Computed values

We ran r²SCAN on delafossite AgAlO2 (space group No. 166) (remark: or more) and found that its energy separation to the next conduction band at the CBM is 5.00 eV.